Relaxed structures from a DFT study of these cases:
- bis(ethylcyclopentadienyl)ruthenium adsorbed on a full inhibitor layer of pinacolborane (bound by HBpin + H* → BC6H12O2* + H2; 1.7 per nm²) on amorphous Si3N4 with 4.3 NH2 and 4.3 NH per nm²
- the reaction N-H* + Ru(EtCp)2 → N-Ru(EtCp)* + EtCpH (Ru(EtCp)2 = bis(ethylcyclopentadienyl)ruthenium) at a full inhibitor layer of pinacolborane (bound by HBpin + H* → BC6H12O2* + H2; 1.7 per nm²) on amorphous Si3N4 with 4.3 NH2 and 4.3 NH per nm²
- the reaction N-[C6H12BO2]* + Ru(EtCp)2 → N-Ru(EtCp)* + [C6H12BO2]EtCp (Ru(EtCp)2 = bis(ethylcyclopentadienyl)ruthenium) at a full inhibitor layer of pinacolborane (bound by HBpin + H* → BC6H12O2* + H2; 1.7 per nm²) on amorphous Si3N4 with 4.3 NH2 and 4.3 NH per nm²
- bis(ethylcyclopentadienyl)ruthenium adsorbed on a full inhibitor layer of pinacolborane (bound by HBpin + H* → BC6H12O2* + H2; 1.7 per nm²), less one molecule per cell, on amorphous Si3N4 with 4.3 NH2 and 4.3 NH per nm²
- the reaction N-H* + Ru(EtCp)2 → N-Ru(EtCp)* + EtCpH (Ru(EtCp)2 = bis(ethylcyclopentadienyl)ruthenium) at a full inhibitor layer of pinacolborane (bound by HBpin + H* → BC6H12O2* + H2; 1.7 per nm²), less one molecule per cell, on amorphous Si3N4 with 4.3 NH2 and 4.3 NH per nm²
- the reaction N-[C6H12BO2]* + Ru(EtCp)2 → N-Ru(EtCp)* + [C6H12BO2]EtCp (Ru(EtCp)2 = bis(ethylcyclopentadienyl)ruthenium) at a full inhibitor layer of pinacolborane (bound by HBpin + H* → BC6H12O2* + H2; 1.7 per nm²), less one molecule per cell, on amorphous Si3N4 with 4.3 NH2 and 4.3 NH per nm²

They can include metastable forms and reference structures, such as a clean host or a free molecule. Learned potentials proposed many of the starting structures, and made any amorphous part.

A slab (B2C26H68N46O4RuSi31), relaxed in r2SCAN+rVV10 with the first 39 atoms held:
178
Lattice="10.7284 0 0 0.5929 10.8538 0 0 0 30" pbc="T T F"
H 2.188 4.547 6
H 5.754 2.33 6.18
H 10.494 4.261 6.169
H 3.997 7.335 6.398
H 6.981 8.052 6.417
H 3.483 2.948 6.589
H 6.258 10.457 6.727
H 5.228 4.859 6.786
Si 1.007 4.577 6.898
H 1.956 8.568 7.009
H 10.335 1.802 7.178
N 3.734 6.919 7.282
Si 5.192 1.868 7.478
N 3.711 2.662 7.536
N 8.811 6.255 7.483
H 2.967 10.382 7.474
N 5.474 0.144 7.553
H 8.732 0.884 7.606
H 11.187 8.916 7.608
N 0.959 6.191 7.706
Si 7.428 7.49 7.714
N 8.138 0.096 7.828
Si 4.791 5.75 7.882
Si 2.231 7.385 7.867
N 10.335 8.554 8.019
N 1.193 3.546 8.275
Si 10.277 6.88 8.401
N 3.258 10.443 8.433
Si 10.619 2.415 8.501
N 6.178 6.616 8.522
Si 6.697 0.455 8.707
N 6.376 2.136 8.839
Si 2.889 3.427 8.774
Si 9.291 9.658 8.783
Si 8.696 4.95 8.914
N 7.897 8.588 8.904
N 9.094 3.269 8.985
N 3.942 4.813 9.137
N 2.371 7.853 9.543
Si 2.272 0.8 9.61
N 0.557 1.154 9.555
Si 3.486 9.255 9.624
Si 7.495 3.029 9.843
N 9.775 5.985 9.798
N 7.279 4.744 9.904
N 3.077 2.27 10.009
N 4.984 8.63 9.989
Si 6.64 8.923 10.046
Si 6.427 6.207 10.232
N 7.109 10.538 10.328
N 9.661 10.573 10.278
Si 3.918 5.08 10.82
N 3.431 10.556 10.794
Si 10.541 0.288 10.88
Si 1.982 7.049 11.098
N 5.001 6.27 11.232
N 6.972 7.622 11.173
N 2.296 5.323 11.273
N 7.783 2.451 11.465
Si 9.99 5.783 11.469
N 0.994 9.684 11.543
Si 8.453 10.353 11.462
Si 3.646 2.45 11.64
N 4.643 3.783 11.607
Si 4.743 7.936 11.608
N 10.484 4.142 11.827
N 0.399 7.047 11.752
N 3.052 7.988 12.13
N 4.737 1.259 12.225
N 9.004 8.871 12.24
Si 4.383 10.702 12.232
N 10.486 1.365 12.267
Si 9.423 2.781 12.285
Si 10.655 8.587 12.342
Si 1.417 4.259 12.39
Si 6.452 1.722 12.526
H 5.109 4.039 12.466
N 2.216 2.712 12.614
N 8.693 6.098 12.563
Si 7.895 7.609 12.642
N 5.264 9.287 12.577
Si 2.168 9.379 12.783
N 7.402 0.35 12.873
Si 1.268 1.39 13.248
H 8.616 5.43 13.323
N 2.948 10.838 13.289
H 5.689 9.149 13.489
H 7.78 10.545 13.611
H 6.184 5.83 13.735
N 0.884 8.804 13.815
N 6.227 2.687 13.909
N 9.02 3.235 13.914
N 1.338 4.906 13.99
H 6.848 3.447 14.121
H 1.036 5.871 14.061
N 7.309 8.003 14.231
H 4.865 4.853 14.326
H 5.326 2.738 14.357
H 9.835 3.612 14.392
H 8.574 2.535 14.495
H 2.175 4.777 14.544
C 5.595 5.62 14.631
H 8.167 8.427 14.601
H 3.913 7.12 14.749
N 0.727 1.612 14.874
H 10.463 1.482 15.001
H 4.389 10.581 14.998
C 4.841 6.793 15.21
B 0.62 8.549 15.16
H 6.435 0.395 15.254
O 10.163 7.941 15.571
H 7.192 4.385 15.716
C 6.406 5.124 15.788
Ru 6.099 8.407 15.836
C 5.07 10.274 15.779
C 6.452 10.648 15.942
B 1.444 1.909 16.051
O 2.818 2.041 16.121
O 1.447 8.845 16.241
H 3.858 4.385 16.322
H 10.431 5.48 16.301
H 1.295 6.236 16.421
C 5.032 6.757 16.629
H 2.135 4.487 16.719
C 6.036 5.727 16.936
C 11.043 6.165 16.89
C 10.389 7.528 16.939
H 9.938 10.152 16.922
C 4.684 9.562 16.952
C 3.111 4.183 17.087
H 3.691 9.173 17.119
H 5.218 2.538 17.18
H 8.444 6.714 17.177
C 6.911 10.133 17.157
O 0.828 2.139 17.277
C 3.101 2.699 17.384
H 4.284 7.047 17.358
C 0.64 8.625 17.428
H 7.904 10.261 17.557
C 9.081 7.441 17.679
H 8.553 8.386 17.684
C 10.644 9.93 17.725
C 5.84 9.405 17.785
H 0.629 10.748 17.766
C 4.448 2.241 17.895
H 8.453 4.561 17.871
H 0.431 5.755 17.893
H 4.492 1.162 18.016
H 7.179 3.35 17.953
H 3.356 4.78 17.968
H 2.405 0.194 18.264
C 1.877 2.293 18.264
C 6.487 5.379 18.318
H 2.162 7.36 18.302
C 7.538 4.28 18.397
C 1.527 8.201 18.583
H 9.247 7.11 18.708
H 10.102 9.884 18.673
H 1.195 4.274 18.815
H 6.855 6.279 18.819
H 4.673 2.717 18.853
H 5.598 5.081 18.893
H 2.162 9.027 18.902
C 2.087 0.963 18.968
H 5.178 8.002 19.245
C 5.907 8.811 19.155
C 1.449 3.329 19.285
H 6.895 8.365 19.302
H 1.156 0.65 19.442
H 7.804 4.074 19.436
H 0.914 7.902 19.437
H 2.847 1.066 19.743
H 0.57 2.967 19.822
H 2.247 3.501 20.011
H 4.643 10.235 20.195
H 6.347 10.688 20.163
C 5.658 9.846 20.255
H 5.794 9.401 21.242

A slab (B2C19H58N46O4RuSi31), relaxed in r2SCAN+rVV10 with the first 39 atoms held:
161
Lattice="10.7284 0 0 0.5929 10.8538 0 0 0 30" pbc="T T F"
H 2.188 4.547 6
H 5.754 2.33 6.18
H 10.494 4.261 6.169
H 3.997 7.335 6.398
H 6.981 8.052 6.417
H 3.483 2.948 6.589
H 6.258 10.457 6.727
H 5.228 4.859 6.786
Si 1.007 4.577 6.898
H 1.956 8.568 7.009
H 10.335 1.802 7.178
N 3.734 6.919 7.282
Si 5.192 1.868 7.478
N 3.711 2.662 7.536
N 8.811 6.255 7.483
H 2.967 10.382 7.474
N 5.474 0.144 7.553
H 8.732 0.884 7.606
H 11.187 8.916 7.608
N 0.959 6.191 7.706
Si 7.428 7.49 7.714
N 8.138 0.096 7.828
Si 4.791 5.75 7.882
Si 2.231 7.385 7.867
N 10.335 8.554 8.019
N 1.193 3.546 8.275
Si 10.277 6.88 8.401
N 3.258 10.443 8.433
Si 10.619 2.415 8.501
N 6.178 6.616 8.522
Si 6.697 0.455 8.707
N 6.376 2.136 8.839
Si 2.889 3.427 8.774
Si 9.291 9.658 8.783
Si 8.696 4.95 8.914
N 7.897 8.588 8.904
N 9.094 3.269 8.985
N 3.942 4.813 9.137
N 2.371 7.853 9.543
Si 2.263 0.798 9.613
N 0.544 1.149 9.572
Si 3.483 9.259 9.629
Si 7.497 3.028 9.845
N 9.793 5.967 9.786
N 7.275 4.739 9.896
N 3.084 2.262 9.997
N 4.977 8.633 10.012
Si 6.639 8.916 10.041
Si 6.425 6.201 10.22
N 7.102 10.532 10.338
N 9.65 10.547 10.31
Si 3.919 5.089 10.819
N 3.417 10.56 10.803
Si 10.532 0.276 10.908
Si 1.966 7.055 11.1
N 7.024 7.594 11.105
N 5.006 6.277 11.24
N 2.292 5.33 11.261
Si 10.012 5.756 11.449
N 7.789 2.458 11.474
Si 8.426 10.351 11.498
Si 3.659 2.444 11.622
N 4.644 3.787 11.599
Si 4.709 7.933 11.623
N 0.967 9.678 11.604
N 11.107 7.051 11.742
N 10.504 4.12 11.815
N 3.031 7.983 12.149
N 4.738 1.257 12.238
Si 4.376 10.691 12.241
N 10.494 1.357 12.3
Si 9.433 2.774 12.292
N 8.955 8.867 12.318
Si 1.433 4.245 12.372
Si 10.621 8.571 12.382
H 5.09 4.043 12.471
N 8.707 6.044 12.522
Si 6.451 1.758 12.555
N 2.231 2.701 12.583
Si 7.892 7.536 12.571
N 5.28 9.27 12.583
Si 2.139 9.355 12.839
N 7.391 0.378 12.906
H 8.589 5.335 13.237
Si 1.296 1.397 13.254
N 2.947 10.812 13.316
H 5.538 9.117 13.56
H 7.791 10.607 13.683
N 6.189 2.785 13.902
N 9.029 3.253 13.917
N 0.856 8.739 13.86
N 1.368 4.893 13.971
H 1.018 5.841 14.045
N 7.113 7.628 14.123
H 6.825 3.519 14.172
H 5.285 2.808 14.349
H 9.862 3.603 14.387
H 8.583 2.554 14.498
H 2.242 4.822 14.478
H 4.688 0.257 14.684
H 7.476 6.82 14.652
N 0.874 1.759 14.889
B 0.57 8.268 15.148
H 10.647 1.578 15.157
O 10.143 7.542 15.433
C 5.593 10.559 15.556
Ru 6.571 8.702 15.652
H 7.068 0.495 15.946
B 1.702 2.234 15.933
O 3.081 2.382 15.863
H 4.38 4.633 16.026
H 3.778 9.323 16.052
H 10.155 5.071 16.196
C 6.846 10.705 16.244
O 1.337 8.471 16.29
C 4.777 9.65 16.311
H 1.053 5.665 16.458
H 2.734 4.956 16.584
H 5.61 2.647 16.792
C 10.767 5.703 16.84
C 10.22 7.115 16.812
C 3.679 4.489 16.852
H 8.264 6.26 17.027
H 9.834 9.795 16.974
C 3.514 2.996 17.108
O 1.202 2.58 17.181
H 8.291 8.028 17.177
C 8.832 7.107 17.418
C 0.472 8.172 17.413
C 6.774 9.917 17.431
C 4.846 2.421 17.539
C 5.515 9.246 17.468
H 4.804 1.345 17.665
H 4.082 5.001 17.729
H 10.744 5.285 17.847
C 10.494 9.472 17.784
H 2.677 0.506 17.924
H 11.244 10.248 17.945
C 2.336 2.643 18.075
H 4.259 7.669 18.105
H 1.958 6.85 18.249
H 7.568 9.793 18.152
H 5.153 2.874 18.485
H 8.877 6.999 18.505
C 5.089 8.257 18.504
C 1.317 7.672 18.565
C 2.481 1.256 18.693
H 1.9 4.657 18.746
H 5.911 7.557 18.693
H 9.904 9.36 18.696
H 1.95 8.48 18.935
H 1.546 1.001 19.194
C 2.081 3.669 19.159
H 3.288 1.222 19.426
H 0.686 7.329 19.389
H 1.207 3.374 19.743
H 3.851 9.61 19.671
H 2.938 3.724 19.834
C 4.682 8.92 19.821
H 5.512 9.492 20.24
H 4.378 8.173 20.557

A slab (BC20H57N46O2RuSi31), relaxed in r2SCAN+rVV10 with the first 39 atoms held:
158
Lattice="10.7284 0 0 0.5929 10.8538 0 0 0 27.5" pbc="T T F"
H 2.188 4.547 6
H 5.754 2.33 6.18
H 10.494 4.261 6.169
H 3.997 7.335 6.398
H 6.981 8.052 6.417
H 3.483 2.948 6.589
H 6.258 10.457 6.727
H 5.228 4.859 6.786
Si 1.007 4.577 6.898
H 1.956 8.568 7.009
H 10.335 1.802 7.178
N 3.734 6.919 7.282
Si 5.192 1.868 7.478
N 3.711 2.662 7.536
N 8.811 6.255 7.483
H 2.967 10.382 7.474
N 5.474 0.144 7.553
H 8.732 0.884 7.605
H 11.187 8.916 7.608
N 0.959 6.191 7.706
Si 7.428 7.49 7.714
N 8.138 0.096 7.828
Si 4.791 5.75 7.882
Si 2.231 7.385 7.867
N 10.335 8.554 8.019
N 1.193 3.546 8.275
Si 10.277 6.88 8.401
N 3.258 10.443 8.433
Si 10.619 2.415 8.501
N 6.178 6.616 8.522
Si 6.697 0.455 8.707
N 6.376 2.136 8.839
Si 2.889 3.427 8.774
Si 9.291 9.658 8.783
Si 8.696 4.95 8.914
N 7.897 8.588 8.904
N 9.094 3.269 8.985
N 3.942 4.813 9.137
N 2.371 7.853 9.543
Si 2.266 0.797 9.619
N 0.546 1.141 9.562
Si 3.48 9.263 9.633
Si 7.5 3.026 9.84
N 9.791 5.975 9.782
N 7.276 4.74 9.9
N 3.084 2.262 10
N 4.971 8.624 10.008
Si 6.631 8.915 10.035
Si 6.42 6.2 10.22
N 7.103 10.528 10.333
N 9.66 10.527 10.304
Si 3.925 5.086 10.827
N 3.423 10.56 10.815
Si 10.54 0.269 10.902
Si 1.969 7.062 11.103
N 7.02 7.594 11.108
N 2.304 5.34 11.284
N 5.006 6.282 11.256
Si 10.022 5.746 11.435
N 7.803 2.44 11.452
Si 8.434 10.328 11.481
Si 3.659 2.45 11.628
N 4.653 3.784 11.596
Si 4.695 7.944 11.628
N 0.97 9.666 11.598
N 11.111 7.047 11.749
N 10.508 4.109 11.762
N 3.02 7.99 12.161
N 4.734 1.261 12.254
N 10.505 1.356 12.279
Si 9.448 2.763 12.266
N 8.967 8.852 12.325
Si 4.367 10.701 12.279
Si 1.417 4.255 12.369
Si 10.627 8.565 12.386
Si 6.468 1.739 12.534
H 5.133 3.995 12.465
N 8.728 6.032 12.516
Si 7.918 7.518 12.545
N 2.224 2.728 12.581
N 5.242 9.27 12.611
N 7.392 0.35 12.87
Si 2.128 9.365 12.854
H 8.54 5.313 13.206
Si 1.3 1.417 13.274
N 2.925 10.819 13.331
H 5.821 9.139 13.435
H 7.852 10.623 13.683
N 6.275 2.797 13.837
N 9.084 3.263 13.895
H 0.754 5.829 13.945
N 0.823 8.776 13.896
N 1.196 4.914 13.961
N 7.104 7.724 14.063
H 7.013 3.4 14.163
H 9.868 3.783 14.286
H 4.84 5.469 14.268
H 6.433 7.024 14.354
H 8.798 2.539 14.542
H 5.493 2.718 14.465
H 2.008 4.991 14.563
H 7.793 7.856 14.799
N 1.033 1.74 14.926
H 3.114 3.505 15.008
H 0.479 2.531 15.21
C 4.858 4.93 15.206
B 11.006 9.115 15.152
H 8.376 0.342 15.404
H 0.858 0.923 15.499
C 3.924 3.915 15.596
O 9.747 8.684 15.576
H 7.564 10.155 15.698
H 3.625 0.907 15.913
H 3.388 8.285 15.981
H 1.296 6.603 16.051
O 0.861 9.941 16.104
C 5.831 5.046 16.249
C 8.445 10.607 16.159
H 6.691 5.7 16.257
C 9.343 9.503 16.702
H 0.833 3.931 16.783
C 2.033 6.72 16.83
C 3.14 7.618 16.794
H 7.508 0.425 16.948
H 9.76 1.315 16.881
C 4.297 3.419 16.884
H 10.331 5.183 16.923
H 5.036 0.749 16.977
C 3.959 0.934 16.953
Ru 3.861 5.575 16.996
H 7.639 8.296 17.199
C 5.478 4.121 17.283
C 10.712 10.052 17.254
H 3.458 0.118 17.479
H 2.537 2.434 17.539
C 10.901 4.441 17.488
C 3.62 2.286 17.587
C 10.084 0.656 17.685
C 8.564 8.633 17.672
H 10.195 3.716 17.896
H 0.357 0.963 17.995
C 3.84 7.498 18.032
H 9.138 7.757 17.972
C 2.033 6.039 18.094
H 0.579 8.16 18.141
H 6.012 3.974 18.209
H 4.725 8.047 18.314
C 0.561 9.219 18.386
H 9.411 0.788 18.535
H 3.9 2.296 18.645
C 0.99 5.091 18.597
H 8.293 9.199 18.566
H 1.59 9.532 18.567
C 3.159 6.528 18.83
H 1.475 4.322 19.207
H 0.317 5.635 19.274
H 10.714 9.36 19.303
H 3.438 6.217 19.826

A slab (BC20H57N46O2RuSi31), relaxed in r2SCAN+rVV10 with the first 39 atoms held:
158
Lattice="10.7284 0 0 0.5929 10.8538 0 0 0 27.5" pbc="T T F"
H 2.188 4.547 6
H 5.754 2.33 6.18
H 10.494 4.261 6.169
H 3.997 7.335 6.398
H 6.981 8.052 6.417
H 3.483 2.948 6.589
H 6.258 10.457 6.727
H 5.228 4.859 6.786
Si 1.007 4.577 6.898
H 1.956 8.568 7.009
H 10.335 1.802 7.178
N 3.734 6.919 7.282
Si 5.192 1.868 7.478
N 3.711 2.662 7.536
N 8.811 6.255 7.483
H 2.967 10.382 7.474
N 5.474 0.144 7.553
H 8.732 0.884 7.605
H 11.187 8.916 7.608
N 0.959 6.191 7.706
Si 7.428 7.49 7.714
N 8.138 0.096 7.828
Si 4.791 5.75 7.882
Si 2.231 7.385 7.867
N 10.335 8.554 8.019
N 1.193 3.546 8.275
Si 10.277 6.88 8.401
N 3.258 10.443 8.433
Si 10.619 2.415 8.501
N 6.178 6.616 8.522
Si 6.697 0.455 8.707
N 6.376 2.136 8.839
Si 2.889 3.427 8.774
Si 9.291 9.658 8.783
Si 8.696 4.95 8.914
N 7.897 8.588 8.904
N 9.094 3.269 8.985
N 3.942 4.813 9.137
N 2.371 7.853 9.543
Si 2.264 0.796 9.617
N 0.542 1.137 9.554
Si 3.487 9.259 9.627
Si 7.498 3.03 9.836
N 9.796 5.964 9.783
N 7.274 4.74 9.892
N 3.061 2.27 10.014
N 4.981 8.624 10
Si 6.64 8.917 10.043
Si 6.423 6.198 10.218
N 7.099 10.533 10.342
N 9.644 10.533 10.312
Si 3.916 5.09 10.824
N 3.434 10.558 10.804
Si 10.529 0.273 10.888
Si 1.967 7.058 11.096
N 7.03 7.591 11.107
N 5.011 6.277 11.246
N 2.291 5.334 11.27
Si 10.028 5.752 11.441
N 7.791 2.46 11.457
Si 8.422 10.356 11.506
Si 3.635 2.451 11.647
N 4.619 3.79 11.61
Si 4.708 7.938 11.616
N 0.978 9.682 11.586
N 11.106 7.064 11.733
N 10.518 4.123 11.817
N 3.035 7.983 12.14
N 4.735 1.27 12.253
N 10.483 1.36 12.259
Si 9.438 2.777 12.279
N 8.958 8.878 12.35
Si 4.382 10.698 12.259
Si 1.434 4.259 12.404
Si 10.627 8.588 12.374
Si 6.45 1.784 12.533
H 5.101 4.007 12.478
N 8.722 6.033 12.509
N 2.215 2.707 12.639
Si 7.921 7.523 12.553
N 5.266 9.271 12.59
Si 2.151 9.357 12.825
N 7.38 0.397 12.905
Si 1.255 1.376 13.257
H 8.625 5.365 13.266
N 2.946 10.817 13.31
H 5.761 9.118 13.465
H 7.818 10.658 13.71
N 6.202 2.92 13.792
N 0.857 8.758 13.844
N 9.056 3.216 13.92
N 1.343 4.976 13.979
H 0.984 5.926 13.967
H 6.985 3.459 14.136
N 7.091 7.694 14.065
H 6.467 6.945 14.343
H 9.899 3.549 14.386
H 8.69 2.451 14.476
H 5.5 2.727 14.492
H 2.22 4.996 14.487
H 4.964 0.539 14.82
H 7.746 7.882 14.819
N 0.717 1.611 14.874
H 10.556 1.173 15.076
B 0.567 8.446 15.177
H 4.97 4.524 15.487
H 1.395 1.321 15.571
O 9.997 8.194 15.622
H 7.204 1.793 15.83
H 2.488 3.395 15.809
C 4.904 0.253 15.859
H 3.491 10.12 15.964
H 7.918 0.23 16.167
O 1.492 8.35 16.201
H 10.976 5.8 16.342
H 9.213 5.841 16.374
H 5.547 6.787 16.439
C 4.392 10.439 16.467
C 7.288 1.023 16.6
C 5.085 4.657 16.567
H 3.827 6.439 16.601
C 5.922 0.463 16.848
C 2.889 3.258 16.803
H 6.121 4.395 16.81
C 4.824 6.125 16.92
C 10.113 6.171 16.899
C 10.102 7.693 16.979
H 10.781 10.337 17.236
C 4.148 3.739 17.287
Ru 4.084 1.529 17.444
H 7.99 7.708 17.385
C 0.745 8.292 17.441
H 8.931 2.044 17.578
H 8.779 9.254 17.701
C 7.969 1.595 17.836
H 1.238 2.137 17.817
C 8.9 8.174 17.769
C 4.715 10.239 17.842
C 2.219 2.585 17.869
H 10.118 5.717 17.892
C 0.623 9.728 17.942
H 4.893 6.285 17.999
H 1.714 6.447 18.037
H 1.623 10.159 18.03
C 6.015 10.781 18.079
H 7.343 2.362 18.296
C 1.507 7.439 18.435
H 8.156 0.822 18.585
H 4.09 9.756 18.578
C 4.252 3.34 18.658
H 2.46 7.916 18.668
H 8.996 7.897 18.822
H 10.862 9.78 18.917
C 3.064 2.633 19.019
H 6.539 10.775 19.023
H 5.08 3.565 19.315
H 0.942 7.334 19.364
H 2.84 2.221 19.991

A slab (BC6H39N46O2Si31), relaxed in r2SCAN+rVV10 with the first 39 atoms held:
125
Lattice="10.7284 0 0 0.5929 10.8538 0 0 0 27.5" pbc="T T F"
H 2.188 4.547 6
H 5.754 2.33 6.18
H 10.494 4.261 6.169
H 3.997 7.335 6.398
H 6.981 8.052 6.417
H 3.483 2.948 6.589
H 6.258 10.457 6.727
H 5.228 4.859 6.786
Si 1.007 4.577 6.898
H 1.956 8.568 7.009
H 10.335 1.802 7.178
N 3.734 6.919 7.282
Si 5.192 1.868 7.478
N 3.711 2.662 7.536
N 8.811 6.255 7.483
H 2.967 10.382 7.474
N 5.474 0.144 7.553
H 8.732 0.884 7.605
H 11.187 8.916 7.608
N 0.959 6.191 7.706
Si 7.428 7.49 7.714
N 8.138 0.096 7.828
Si 4.791 5.75 7.882
Si 2.231 7.385 7.867
N 10.335 8.554 8.019
N 1.193 3.546 8.275
Si 10.277 6.88 8.401
N 3.258 10.443 8.433
Si 10.619 2.415 8.501
N 6.178 6.616 8.522
Si 6.697 0.455 8.707
N 6.376 2.136 8.839
Si 2.889 3.427 8.774
Si 9.291 9.658 8.783
Si 8.696 4.95 8.914
N 7.897 8.588 8.904
N 9.094 3.269 8.985
N 3.942 4.813 9.137
N 2.371 7.853 9.543
Si 2.268 0.797 9.617
N 0.547 1.139 9.554
Si 3.484 9.262 9.631
Si 7.498 3.028 9.84
N 9.792 5.968 9.782
N 7.275 4.741 9.895
N 3.079 2.264 10.002
N 4.978 8.626 10
Si 6.637 8.919 10.04
Si 6.422 6.2 10.218
N 7.101 10.533 10.342
N 9.649 10.535 10.308
Si 3.923 5.086 10.826
N 3.43 10.561 10.812
Si 10.537 0.269 10.888
Si 1.97 7.057 11.097
N 7.022 7.595 11.109
N 5.01 6.279 11.247
N 2.299 5.333 11.285
Si 10.025 5.747 11.437
N 7.792 2.455 11.46
Si 8.428 10.352 11.5
Si 3.649 2.448 11.633
N 4.638 3.785 11.606
Si 4.707 7.94 11.617
N 0.977 9.671 11.579
N 11.11 7.05 11.736
N 10.508 4.117 11.796
N 3.034 7.985 12.14
N 4.735 1.268 12.262
N 10.497 1.354 12.259
Si 9.445 2.759 12.273
N 8.966 8.87 12.337
Si 4.375 10.701 12.276
Si 1.426 4.242 12.378
Si 10.631 8.574 12.369
H 5.111 4.007 12.478
N 8.722 6.034 12.508
Si 7.921 7.526 12.547
Si 6.454 1.772 12.551
N 2.214 2.702 12.589
N 5.252 9.271 12.6
Si 2.144 9.355 12.827
N 7.389 0.385 12.899
Si 1.271 1.384 13.263
H 8.585 5.362 13.252
N 2.929 10.812 13.326
H 5.803 9.127 13.442
H 7.876 10.663 13.723
N 6.231 2.895 13.827
N 0.856 8.748 13.842
N 9.096 3.181 13.929
N 1.301 4.859 14.003
H 0.968 5.816 14.072
N 7.102 7.71 14.063
H 7.062 3.33 14.209
H 9.862 3.735 14.304
H 6.47 6.972 14.349
H 8.974 2.375 14.532
H 5.519 2.695 14.513
H 2.16 4.788 14.535
H 7.779 7.876 14.803
N 0.836 1.602 14.911
B 0.5 8.6 15.184
H 0.687 2.541 15.252
H 1.436 1.088 15.541
O 9.945 8.203 15.573
O 1.324 8.816 16.276
H 9.528 5.877 16.62
H 0.536 6.184 16.732
H 10.236 10.67 16.817
C 10.005 7.931 16.994
C 10.292 6.443 17.156
H 7.901 7.589 17.274
H 8.363 9.296 17.347
C 11.199 8.832 17.445
C 8.669 8.286 17.618
C 10.783 10.28 17.678
H 0.36 0.031 17.803
H 10.275 6.142 18.206
H 1.682 7.326 18.421
C 1.252 8.304 18.631
H 10.166 10.385 18.572
H 8.719 8.215 18.707
H 2.066 8.992 18.865
H 0.609 8.225 19.512

A slab (BC20H57N46O2RuSi31), relaxed in r2SCAN+rVV10 with the first 39 atoms held:
158
Lattice="10.7284 0 0 0.5929 10.8538 0 0 0 27.5" pbc="T T F"
H 2.188 4.547 6
H 5.754 2.33 6.18
H 10.494 4.261 6.169
H 3.997 7.335 6.398
H 6.981 8.052 6.417
H 3.483 2.948 6.589
H 6.258 10.457 6.727
H 5.228 4.859 6.786
Si 1.007 4.577 6.898
H 1.956 8.568 7.009
H 10.335 1.802 7.178
N 3.734 6.919 7.282
Si 5.192 1.868 7.478
N 3.711 2.662 7.536
N 8.811 6.255 7.483
H 2.967 10.382 7.474
N 5.474 0.144 7.553
H 8.732 0.884 7.605
H 11.187 8.916 7.608
N 0.959 6.191 7.706
Si 7.428 7.49 7.714
N 8.138 0.096 7.828
Si 4.791 5.75 7.882
Si 2.231 7.385 7.867
N 10.335 8.554 8.019
N 1.193 3.546 8.275
Si 10.277 6.88 8.401
N 3.258 10.443 8.433
Si 10.619 2.415 8.501
N 6.178 6.616 8.522
Si 6.697 0.455 8.707
N 6.376 2.136 8.839
Si 2.889 3.427 8.774
Si 9.291 9.658 8.783
Si 8.696 4.95 8.914
N 7.897 8.588 8.904
N 9.094 3.269 8.985
N 3.942 4.813 9.137
N 2.371 7.853 9.543
Si 2.266 0.796 9.617
N 0.547 1.146 9.558
Si 3.479 9.262 9.635
N 9.79 5.974 9.781
Si 7.496 3.029 9.852
N 7.272 4.746 9.892
N 3.082 2.266 10.003
N 4.972 8.621 9.992
Si 6.624 8.924 10.022
Si 6.416 6.2 10.221
N 7.093 10.531 10.339
N 9.647 10.541 10.296
Si 3.918 5.079 10.822
N 3.42 10.561 10.814
Si 10.525 0.285 10.89
Si 1.988 7.058 11.092
N 6.968 7.623 11.14
N 5.006 6.266 11.25
N 2.303 5.335 11.278
Si 10.047 5.744 11.432
N 7.775 2.485 11.483
Si 8.422 10.325 11.479
Si 3.635 2.429 11.638
Si 4.742 7.94 11.626
N 0.984 9.688 11.578
N 4.62 3.784 11.654
N 0.403 7.047 11.731
N 10.537 4.112 11.767
N 3.049 7.993 12.134
N 4.737 1.249 12.221
N 10.455 1.363 12.264
Si 9.433 2.804 12.284
Si 10.648 8.575 12.341
N 8.993 8.849 12.279
Si 4.362 10.699 12.279
Si 1.439 4.251 12.385
N 8.724 6.033 12.48
Si 7.939 7.528 12.54
Si 6.454 1.754 12.587
N 2.197 2.687 12.596
H 4.862 4.1 12.584
N 5.193 9.258 12.672
Si 2.147 9.352 12.826
N 7.276 0.275 12.873
H 8.582 5.336 13.202
H 6.076 9.316 13.162
Si 1.238 1.377 13.261
N 2.916 10.819 13.33
H 7.82 0.13 13.709
H 6.178 3.682 13.781
N 0.845 8.745 13.832
N 9.124 3.24 13.915
N 6.357 2.71 14.002
N 1.364 4.953 13.966
H 1.446 5.959 14.043
N 7.166 7.781 14.054
H 8.215 3.105 14.348
H 9.737 3.923 14.342
H 6.386 7.225 14.369
H 5.649 5.233 14.492
H 3.585 3.333 14.73
H 1.87 4.492 14.708
H 7.838 7.942 14.797
N 0.804 1.646 14.896
H 4.07 5.856 14.899
H 6.733 10.322 14.943
H 10.598 1.984 15.078
B 0.482 8.366 15.128
C 4.853 5.161 15.248
C 4.273 3.778 15.441
O 9.877 8.254 15.531
H 1.11 0.951 15.559
H 3.955 10.675 15.645
C 6.206 0.082 15.829
H 8.317 0.847 15.811
Ru 5.759 2.167 15.857
H 10.46 5.703 15.935
H 8.715 5.967 16.031
H 5.191 8.578 16.138
O 1.349 8.047 16.159
C 7.348 0.789 16.288
C 5.33 5.522 16.622
C 9.661 6.106 16.561
C 4.373 10.508 16.644
C 5.111 0.318 16.744
C 4.272 3.486 16.814
H 5.874 6.429 16.846
C 9.867 7.594 16.821
H 3.546 8.5 16.763
C 4.507 9.001 16.878
H 7.77 7.873 17.197
H 3.544 2.851 17.307
H 3.089 0.101 17.365
C 0.567 7.931 17.369
H 10.902 10.062 17.435
C 6.963 1.491 17.492
C 4.985 4.574 17.516
H 9.615 5.538 17.493
C 8.725 8.156 17.647
H 1.296 5.921 17.692
H 8.76 9.243 17.699
C 5.625 1.124 17.804
H 4.91 8.787 17.872
H 7.601 2.14 18.074
C 0.625 9.289 18.062
C 1.183 6.855 18.242
H 1.671 9.549 18.23
H 5.052 1.484 18.645
H 2.172 7.175 18.576
H 8.748 7.75 18.662
C 5.236 4.567 18.987
H 6.947 5.895 19.036
H 10.84 9.276 19.025
H 0.564 6.673 19.124
H 5.804 3.665 19.245
H 5.404 6.707 19.285
H 4.274 4.456 19.504
C 5.966 5.797 19.505
H 6.111 5.742 20.585
